First-principles data

r2SCAN meta-GGA predicts that orthorhombic hydrocyanic acid [Imm2] has a highest piezoelectric coupling k² for thickness-longitudinal vibration of 37.8 %, a maximum longitudinal piezoelectric strain coefficient of 15.8 pC/N, a maximum longitudinal piezoelectric constant e33 of 0.89 C/m2, a piezoelectric voltage coefficient g33 along the direction of its maximum of 420.3 mV m/N, a hydrostatic charge constant (dh) of 18.6 pC/N and a maximum shear piezoelectric coefficient of 17.1 pC/N. r2SCAN meta-GGA predicts that KHCO3 [P1] has a highest piezoelectric coupling k² for thickness-longitudinal vibration of 17.7 %, a maximum longitudinal piezoelectric strain coefficient of 25.1 pC/N, a maximum longitudinal piezoelectric constant e33 of 0.79 C/m2, a piezoelectric voltage coefficient g33 along the direction of its maximum of 387.6 mV m/N, a hydrostatic charge constant (dh) of 6.4 pC/N and a maximum shear piezoelectric coefficient of 44.2 pC/N. r2SCAN meta-GGA predicts that Li2BaGeSe4 [I-42m] has a highest piezoelectric coupling k² for thickness-longitudinal vibration of 0.3 %, a maximum longitudinal piezoelectric strain coefficient of 2.2 pC/N, a maximum longitudinal piezoelectric constant e33 of 0.11 C/m2, a maximum effective transverse piezoelectric coefficient e31,f of 0.26 C/m2, a piezoelectric voltage coefficient g33 along the direction of its maximum of 27.0 mV m/N and a maximum energy harvesting figure of merit e31,f²/ε of 0.8 GPa. r2SCAN+rVV10 gives lithium zinc iodide (Li2ZnI4) [Pmn21] a highest piezoelectric coupling k² for thickness-longitudinal vibration of 1.4 %, a maximum longitudinal piezoelectric strain coefficient of 7.6 pC/N, a maximum longitudinal piezoelectric constant e33 of 0.13 C/m2, a maximum effective transverse piezoelectric coefficient e31,f of 0.14 C/m2, a piezoelectric voltage coefficient g33 along the direction of its maximum of 154.0 mV m/N and a maximum energy harvesting figure of merit e31,f²/ε of 0.4 GPa. r2SCAN+rVV10 gives ordered Sc0.5Ga0.5N [Pmc21] a highest piezoelectric coupling k² for thickness-longitudinal vibration of 21.3 %, a maximum longitudinal piezoelectric strain coefficient of 37.0 pC/N, a maximum longitudinal piezoelectric constant e33 of 2.43 C/m2, a piezoelectric voltage coefficient g33 along the direction of its maximum of 156.6 mV m/N, a hydrostatic charge constant (dh) of 9.8 pC/N and a maximum shear piezoelectric coefficient of 43.6 pC/N.